Calculated properties

compound	symmetry	theory	remark	B/G	longitudinal acoustic velocity [km s⁻¹]	S-wave velocity VS [km s⁻¹]	average elastic wave velocity vm [km s⁻¹]	Debye temperature θD [K]	lower limit of lattice thermal conductivity [W/mK]
Nb2RaFr2O7	C2/m	r2SCAN	-	1.68	3.05	1.76	1.95	223	0.54
ZnY4Se3	Pm-3m	r2SCAN	metallic, and in good metals electrons carry most of the heat	1.74	4.87	2.78	3.09	317	0.69
Ni3(SeO3)3·H2O	P-1	r²SCAN+U	-	1.60	4.48	2.62	2.90	375	1.0
TiIrAuZn	P4mm	r2SCAN	metallic, and in good metals electrons carry most of the heat	2.54	4.38	2.22	2.49	299	0.80
Zn3Rh4Sc	R-3m	r2SCAN	metallic, and in good metals electrons carry most of the heat	2.46	5.37	2.76	3.09	382	1.0
Al2MoTi5	I4/mmm	r2SCAN	metallic, and in good metals electrons carry most of the heat	2.04	6.59	3.59	4.00	469	1.2
MnMo2WB4	Amm2	r2SCAN	metallic, and in good metals electrons carry most of the heat	1.51	7.47	4.43	4.90	678	2.0
AuKC2	P4/mmm	r2SCAN	-	2.08	3.78	2.05	2.29	238	0.53
CoFeLa2Si2	P-4m2	r2SCAN	metallic, and in good metals electrons carry most of the heat	1.40	3.95	2.39	2.64	289	0.66
Dy5B2O6F9	C2/c	r2SCAN	-	2.15	5.43	2.91	3.25	430	1.2
Ru2ScSr3O9	P-3m1	r2SCAN	metallic, and in good metals electrons carry most of the heat	1.79	7.27	4.11	4.57	586	1.6
ZnIrCaSr	R3m	r²SCAN+rVV10	metallic, and in good metals electrons carry most of the heat	2.47	2.97	1.52	1.71	164	0.35
Rh2MgY2	Immm	r2SCAN	metallic, and in good metals electrons carry most of the heat	3.05	4.63	2.21	2.49	269	0.67
Ca2Mg(PO4)2·2H2O	P-1	r2SCAN	-	1.69	7.29	4.19	4.65	649	1.9
LaAuSn2	P21/m	r2SCAN	metallic, and in good metals electrons carry most of the heat	1.96	3.38	1.86	2.07	207	0.44
Hf2Se3	R-3	r2SCAN	metallic, and in good metals electrons carry most of the heat	1.58	3.99	2.33	2.59	271	0.60
MgAg4O6	R-3m	r2SCAN	-	4.01	4.10	1.77	2.00	237	0.67
Ba2YInO5	Cmc21	r2SCAN	-	2.14	4.80	2.58	2.88	336	0.85
SrGeSe2	Pmc2_1	r²SCAN+rVV10	-	1.58	3.95	2.32	2.57	259	0.55
CuRhSrGe2	I-4m2	r2SCAN	metallic, and in good metals electrons carry most of the heat	2.10	4.33	2.34	2.61	292	0.71
In2Au4La3	C2/m	r2SCAN	metallic, and in good metals electrons carry most of the heat	3.54	3.16	1.43	1.62	164	0.39
C15H26O3S	P1	r²SCAN+rVV10	-	1.86	3.91	2.19	2.43	364	1.2
Mg3Ag2Ga4Al2	P-3m1	r2SCAN	metallic, and in good metals electrons carry most of the heat	2.30	4.66	2.45	2.74	307	0.75
Zr5TaZn4	P4/mmm	r2SCAN	metallic, and in good metals electrons carry most of the heat	3.56	4.49	2.03	2.29	256	0.67